{"formula": "Ba2PdPH", "sg": "P21/m", "case": "(010) slab, 4.4 Å film", "xc": "DFT-LDA", "remark": "doubtful: it includes the strain energy of another functional's geometry", "E_surf [J m-2]": 0.64}
{"formula": "PdNi4Cu3", "sg": "P2/c", "case": "substitutional gold impurity at the copper site (site 1 of 2), 1 in 12", "xc": "r²SCAN", "substitution energy E_sub [eV]": 0.24}
{"formula": "HfSe5", "sg": "Cmcm", "xc": "r²SCAN+D3(BJ)", "ρ [g/cm^3]": 6.114, "average nearest-neighbor distance ⟨d_NN⟩ [Å]": 2.538, "unit-cell edge length a [Å]": 3.681, "b-axis lattice constant [Å]": 13.73, "c lattice constant [Å]": 12.33, "mean Hf–neighbor distance (8 nearest neighbors) [Å]": 2.721}
{"formula": "Zr4PtAg", "sg": "P4/mmm", "xc": "MS-PBEl", "remark": "doubtful: it includes the strain energy of another functional's geometry", "heat of formation [eV atom⁻¹]": -0.46}
{"formula": "ZrAu2Ga", "sg": "Fm-3m", "case": "(110) slab, 4.6 Å film", "xc": "GGA-PBEsol", "E_vac − E_F [eV]": 4.42}
{"formula": "Pd3Cu2Au3", "sg": "Amm2", "xc": "HSE", "calculated E_gap [eV]": 0.00}
{"formula": "Mn2ZnO6", "sg": "P-31m", "xc": "HSE", "remark": "doubtful: it includes the strain energy of another functional's geometry", "heat of formation [eV atom⁻¹]": -1.12}
{"formula": "ReOF2", "case": "neutral Re vacancy in a sheet, 32-atom cell", "xc": "HSE", "remark": "doubtful: a missing or small moment may come from starting with too little spin, or none", "calculated gap between the highest occupied and lowest unoccupied levels [eV]": 0.000}
{"formula": "CaTlTeI", "case": "two-dimensional structure", "xc": "r²SCAN", "remark": "doubtful", "ionization potential (IP) [eV]": 6.25}
{"formula": "MgPtSn", "sg": "P-62m", "case": "Ni substituting for Pt (next to 3 Mg and 6 Sn), 1 in 9", "xc": "M06-SX", "electronic density of states near the Fermi level (within about 0.4 eV) [states/eV per atom]": 0.238}
{"formula": "InBP2", "sg": "P3m1", "case": "(11-20) slab, 5.4 Å film", "xc": "r²SCAN+SOC", "remark": "doubtful: it includes the strain energy of another functional's geometry", "E_surf [J m-2]": 0.20}
{"formula": "Ba3ZrFe2O9", "sg": "P-3m1", "xc": "PBEsol+DMFT", "largest screened d-shell local moment in the paramagnetic phase [μ_B]": 3.868, "largest equal-time local magnetic moment of any d shell [μ_B]": 4.017}